DFT results

Pr3Ni4Ge4 [Immm] was studied in r2SCAN meta-GGA, where its Re εr at 633 nm wavelength equals -2.0 and its imaginary part of the relative permittivity at 633 nm equals 13. Zr2PdCu3In2 [#115] was studied in r2SCAN meta-GGA, where its Re εr at 633 nm wavelength equals 1.0 and its imaginary part of the relative permittivity at 633 nm equals 15. Within r2SCAN meta-GGA, La2Ni2Sn3 [Cmcm] is found to have a Re εr at 633 nm wavelength of 2.8 and an imaginary part of the relative permittivity at 633 nm of 18. BaNi2As4 [#70] was studied in r2SCAN meta-GGA, where its Re εr at 633 nm wavelength equals 2.4 and its imaginary part of the relative permittivity at 633 nm equals 15. Within r2SCAN meta-GGA, Pt2ZrGa [#63] is found to have a Re εr at 633 nm wavelength of 8.2 and an imaginary part of the relative permittivity at 633 nm of 24. SrCaAu2Ge2 [P-3m1] was studied in r2SCAN meta-GGA, where its Re εr at 633 nm wavelength equals -4.8 and its imaginary part of the relative permittivity at 633 nm equals 13. ScMo3 [#71] was studied in r2SCAN meta-GGA, where its Re εr at 633 nm wavelength equals -4.0 and its imaginary part of the relative permittivity at 633 nm equals 33. Within r2SCAN meta-GGA, Ir2PdZn9 [#123] is found to have a Re εr at 633 nm wavelength of -10 and an imaginary part of the relative permittivity at 633 nm of 7.8. Within r2SCAN meta-GGA, RhAu2Zn8 [#12] is found to have a Re εr at 633 nm wavelength of -17 and an imaginary part of the relative permittivity at 633 nm of 16. Sr2Ag3Al [#8] was studied in r2SCAN meta-GGA, where its Re εr at 633 nm wavelength equals -8.2 and its imaginary part of the relative permittivity at 633 nm equals 15. Within r2SCAN meta-GGA, AgZnGaAl2 [#11] is found to have a Re εr at 633 nm wavelength of -32 and an imaginary part of the relative permittivity at 633 nm of 25. Within r2SCAN meta-GGA, Hf2Ni2Sb [P4/mbm] is found to have a Re εr at 633 nm wavelength of 0.95 and an imaginary part of the relative permittivity at 633 nm of 23. Sr2Pt5Si4 [Fmmm] was studied in r2SCAN meta-GGA, where its Re εr at 633 nm wavelength equals -2.2 and its imaginary part of the relative permittivity at 633 nm equals 11. Y2Pt4InAl [#164] was studied in r2SCAN meta-GGA, where its Re εr at 633 nm wavelength equals -3.8 and its imaginary part of the relative permittivity at 633 nm equals 13. Pt6CuGa [#225] was studied in r2SCAN meta-GGA, where its Re εr at 633 nm wavelength equals -3.4 and its imaginary part of the relative permittivity at 633 nm equals 26. Within r2SCAN meta-GGA, Ba3MgTe2O9 [P-3m1] is found to have a Re εr at 633 nm wavelength of 1.9 and an imaginary part of the relative permittivity at 633 nm of 1.1. Fe5Co3 [Cmmm] was studied in r2SCAN meta-GGA, where its Re εr at 633 nm wavelength equals -0.82 and its imaginary part of the relative permittivity at 633 nm equals 19. Within r2SCAN meta-GGA, Sr2Ir2In [#15] is found to have a Re εr at 633 nm wavelength of 5.6 and an imaginary part of the relative permittivity at 633 nm of 17. Within r2SCAN meta-GGA, Mo5CrGa2 [#115] is found to have a Re εr at 633 nm wavelength of 2.5 and an imaginary part of the relative permittivity at 633 nm of 36. Nb6AlSb [Pm-3] was studied in r2SCAN meta-GGA, where its Re εr at 633 nm wavelength equals 2.1 and its imaginary part of the relative permittivity at 633 nm equals 28. Within r2SCAN meta-GGA, Ca2Au4Zn3 [#64] is found to have a Re εr at 633 nm wavelength of -16 and an imaginary part of the relative permittivity at 633 nm of 14. Within r2SCAN meta-GGA, Ca2Zn3Ga4Sn [#115] is found to have a Re εr at 633 nm wavelength of 4.3 and an imaginary part of the relative permittivity at 633 nm of 27. HfTi2AlN [Cmcm] was studied in r2SCAN meta-GGA, where its Re εr at 633 nm wavelength equals 6.0 and its imaginary part of the relative permittivity at 633 nm equals 18. CaPdCu4 [F-43m] was studied in r2SCAN meta-GGA, where its Re εr at 633 nm wavelength equals -7.3 and its imaginary part of the relative permittivity at 633 nm equals 14. Within r2SCAN meta-GGA, Mg3RhBi [Pm] is found to have a Re εr at 633 nm wavelength of -3.4 and an imaginary part of the relative permittivity at 633 nm of 20. BaGaBi2 [P4/mmm] was studied in r2SCAN+rVV10, where its Re εr at 633 nm wavelength equals -16 and its imaginary part of the relative permittivity at 633 nm equals 21. Within r2SCAN meta-GGA, Ba2Au7Sb [#115] is found to have a Re εr at 633 nm wavelength of -5.9 and an imaginary part of the relative permittivity at 633 nm of 18. Within r2SCAN meta-GGA, SrCaZnGe [#216] is found to have a Re εr at 633 nm wavelength of -6.9 and an imaginary part of the relative permittivity at 633 nm of 17. CoPt3 [Cmmm] was studied in r2SCAN meta-GGA, where its Re εr at 633 nm wavelength equals -16 and its imaginary part of the relative permittivity at 633 nm equals 25. BaPdZn3 [#63] was studied in r2SCAN meta-GGA, where its Re εr at 633 nm wavelength equals -8.3 and its imaginary part of the relative permittivity at 633 nm equals 18. Within r2SCAN+rVV10, Sc4PI5 [#12] is found to have a Re εr at 633 nm wavelength of 1.0 and an imaginary part of the relative permittivity at 633 nm of 6.3. NiAs-type ScTe was studied in r2SCAN+rVV10, where its Re εr at 633 nm wavelength equals 0.57 and its imaginary part of the relative permittivity at 633 nm equals 4.5.